Cs2MgCl4 in I4/mmm, (100)-oriented surface, 12.6 Å slab by PBEsol → surface energy 0.20 J/m2
CsRbIn2Br4 in C2 by r²SCAN → mean electron mass 0.66 m_e
perovskite LaZrNO2, neutral O vacancy defect, 40-atom supercell, elemental reference states by SevenNet-0+D3(BJ) (machine-learned potential) → defect formation energy 6.43 eV
ZrMnIrGe in F-43m by PBEsol → volume 14.6 Å³/atom